First-principles data

- In-Ga-Zn oxide (amorphous, 2:1:1 metal atomic ratio), In atom (bonded to 6 O; to 5 O without the defect; 3.94 Å from the defect) at an O vacancy (charge +2; the missing O was bonded to 1 In, 1 Ga and 2 Zn; nearest metals Zn at 1.9 Å, In at 2.4 Å, Zn at 2.8 Å, Ga at 2.8 Å and Ga at 3.6 Å): LAK on r2SCAN geometries (remark: such values missed their lab check, which had only other elements; a learned potential made the glass; includes a lasting rearrangement of the glass; the sign means little, as η is near 1) quadrupole coupling constant C_Q of ¹¹⁵In 223 MHz